DFT results

Si2N2O (space group Cmc21), N on O's site next to interstitial H, charge +1, spin 1/2, about Cs symmetry, nucleus: N with 3 Si at 1.70 to 1.74 Å, 2.74 Å from the atom with the most spin, mean of 2 alike by hybrid DFT (HSE06) -> principal ¹⁴N hyperfine value (smallest in size) -1.08 MHz, principal ¹⁴N hyperfine value (middle in size) -1.24 MHz, principal ¹⁴N hyperfine value (largest in size) 7.32 MHz, core-polarization part of the isotropic ¹⁴N hyperfine coupling -2.73 MHz
beta-Si3N4, B_{Si}-C_{Si} associate, charge 0, spin 1/2, about C1 symmetry, nucleus: N with 2 Si at 1.72 Å, with the most spin by hybrid DFT (HSE06) -> principal ¹⁴N hyperfine value (smallest in size) -12.7 MHz, principal ¹⁴N hyperfine value (middle in size) -13.4 MHz, principal ¹⁴N hyperfine value (largest in size) 98.8 MHz, core-polarization part of the isotropic ¹⁴N hyperfine coupling -36.8 MHz
wurtzite GaN (space group P63mc), interstitial Ga, charge +2, spin 1/2, about C3v symmetry, nucleus: N with 4 Ga at 1.95 to 1.97 Å, 2.73 Å from the atom with the most spin, mean of 3 alike by hybrid DFT (HSE06) -> principal ¹⁴N hyperfine value (smallest in size) 30.3 MHz, principal ¹⁴N hyperfine value (middle in size) 30.3 MHz, principal ¹⁴N hyperfine value (largest in size) 41.9 MHz, core-polarization part of the isotropic ¹⁴N hyperfine coupling -3.25 MHz
AlN, H_{i}, charge 0, spin 1/2, about C3v symmetry, nucleus: N with 4 Al at 1.88 to 1.92 Å and 1 H at 2.11 Å, 2.11 Å from the atom with the most spin, mean of 3 alike by hybrid DFT (HSE06) (remark: this charge is never the stable one) -> principal ¹⁴N hyperfine value (smallest in size) 9.43 MHz, principal ¹⁴N hyperfine value (middle in size) 9.45 MHz, principal ¹⁴N hyperfine value (largest in size) 20.1 MHz, core-polarization part of the isotropic ¹⁴N hyperfine coupling -3.16 MHz